Simulation summary

Crystal & Space group & Functional & Result \\
\hline
CsFeBP2O8(OH) & P21/c & r2SCAN+U & maximum integrated spin magnetization within an atomic sphere 4.03 μB; average spin splitting in the highest 1 eV of occupied states 0.013 eV; average spin splitting in the lowest 1 eV of unoccupied states 0.001 eV; energy of the lowest competing magnetic order relative to the lowest altermagnetic order 0.2 meV per magnetic atom \\
HoAuGe & P63mc & r2SCAN & abs. cross section per particle volume (small sphere in water, 400–700 nm) 10 μm²/μm³; abs. cross section per particle volume (small sphere in water, 700–1350 nm) 2.0 μm²/μm³ \\
Cs$_4$CaNi$_3$F$_{12}$ & R$\bar{3}$m & r2SCAN+U & average electron effective mass 46.00 m0 \\
Ba$_8$PN$_3$Br$_4$ & R$\bar{3}$m & r2SCAN+rVV10 & formation energy per atom -1.54 eV atom⁻¹ \\